Simulation summary

Formula  Symmetry  Functional  Polycrystalline shear modulus in the Voigt-Reuss-Hill approximation [GPa]  Aggregate Young's modulus Y (VRH) [GPa]  Formation energy referenced to the R-3m phases of RbScPo2 and RbLuPo2 [meV atom⁻¹]  Poisson's ratio (Hill)  Aggregate compressional wave velocity VP [km/s]  S-wave velocity of the polycrystalline material [km/s]
Rb3LuSc2Po6  C2/m  HSE  16.41  41.01  2.037  0.250  2.744  1.585